Simulation summary

BaSr (space group P-6m2) | r2SCAN meta-GGA | E_form: 0.03 eV atom⁻¹
monoclinic AgKPCl6 (space group C2, #5) | DFT (PBEsol) | E_form: -0.85 eV atom⁻¹
SrCaTiPtO6 (space group I-4) | RPA@r2SCAN | E_form: -2.51 eV atom⁻¹
ZnAgGaTe3 (space group Cm) | rSCAN (remark: doubtful: it includes the strain energy of another functional's geometry) | E_form: -0.40 eV atom⁻¹
KLa2NbO6 (space group C2/m) | MACE-MPA-0 (machine-learned potential) | E_form: -3.17 eV atom⁻¹
cubic Zn2AgLu (space group Fm-3m, #225) | r2SCAN meta-GGA | E_form: -0.26 eV atom⁻¹
ZnHfN2 (space group R-3m) | LAK (remark: doubtful: it includes the strain energy of another functional's geometry) | E_form: -1.14 eV atom⁻¹
RuB2 (space group Pmmn) | PET-OMat-S (machine-learned potential) | E_form: -0.27 eV atom⁻¹